hexagonal Ni₃Co [P6₃/mmc] by r2SCAN → mean atomic volume 11 Å³/atom
Li2U3V2O15 [I41/amd] by HSE06 → theoretical band gap Eg 4.3 eV
tetragonal Mo₃W₁₀TaAs [P4/nmm] by r2SCAN → mean atomic volume 16 Å³/atom
triclinic In₇TlTe₈Se₄ [P1], interstitial Ag atom by r2SCAN+rVV10 (remark: may include the filling of a band) → binding energy (BE) of one additional Ag atom -0.10 eV